Formula  Space group  Case  Method  Result  measured
Co3Ga2RhV2  P4_2/mcm  -  GGA-PBE  ρ_calc 8.64 g cm⁻³; energy relative to the most stable decomposition products 28 meV atom⁻¹; cohesive energy of the solid 4.94 eV per atom; DOS at the Fermi level 0.48 per eV per atom  -
CuFeF6  P312  -  r²SCAN  ρ_calc 4.38 g cm⁻³; energy relative to the most stable decomposition products 22 meV atom⁻¹; cohesive energy of the solid 3.87 eV per atom  -
Hg3Cd7S8Cl4  Cm  -  r²SCAN+rVV10  ρ_calc 5.10 g cm⁻³; energy relative to the most stable decomposition products 71 meV atom⁻¹; cohesive energy of the solid 2.62 eV per atom  -
Ba2InLaSe5  Cmc2_1  -  r²SCAN+rVV10  ρ_calc 5.52 g cm⁻³; energy relative to the most stable decomposition products -1 meV atom⁻¹; cohesive energy of the solid 4.71 eV per atom  -
CeGa6  P4/nbm  -  GGA-PBE  ρ_calc 6.64 g cm⁻³; energy relative to the most stable decomposition products -9 meV atom⁻¹; cohesive energy of the solid 3.20 eV per atom; DOS at the Fermi level 0.89 per eV per atom  density = 6.59 g/cm³ (PuGa6 type, X-ray density, X-ray diffraction)
YGe2  I41/amd  no spin  r²SCAN  ρ_calc 5.99 g cm⁻³; cohesive energy of the solid 4.53 eV per atom; DOS at the Fermi level 0.325 per eV per atom  -
CsCuF6Zn  Imma  -  GGA-PBE  ρ_calc 4.37 g cm⁻³; energy relative to the most stable decomposition products -13 meV atom⁻¹; cohesive energy of the solid 3.44 eV per atom  -
As3Cd4K  R-3m  -  r²SCAN  ρ_calc 5.60 g cm⁻³; energy relative to the most stable decomposition products -26 meV atom⁻¹; cohesive energy of the solid 2.07 eV per atom; DOS at the Fermi level 0.01 per eV per atom  -
F9V2  P1  -  r²SCAN+U  ρ_calc 3.20 g cm⁻³; energy relative to the most stable decomposition products 29 meV atom⁻¹  -
Tl3SnF5  Cmcm  -  r²SCAN  ρ_calc 6.99 g cm⁻³; energy relative to the most stable decomposition products 12 meV atom⁻¹; cohesive energy of the solid 3.61 eV per atom  -
Fe3MoO6  R-3  -  r²SCAN+U  ρ_calc 5.63 g cm⁻³  -
CoFe4Ir2Ni  R-3m  -  r²SCAN  ρ_calc 11.87 g cm⁻³; energy relative to the most stable decomposition products 66 meV atom⁻¹; cohesive energy of the solid 5.41 eV per atom; DOS at the Fermi level 1.06 per eV per atom  -